Calculated properties

According to PBEsol, GeSi2 (space group Cm) (under uniaxial strain of +2% in the [100] direction, other dimensions fixed) has an average distance from each atom to its closest neighbor of 2.381 angstrom, a minimum distance from Ge to its nearest neighbors of 2.404 angstrom and a maximum first-shell bond length around germanium of 2.490 angstrom.
According to HSE03, chromite (FeCr2O4) has a largest atomic spin magnetic moment of 3.334 Bohr magnetons.